{"compound": "BaCaOsO6", "space_group": "P3", "method": "MS0", "ΔE_mix vs. P3̄ Ca₂OsO₆ and P3̄ Ba₂OsO₆ [meV per atom]": 34.73}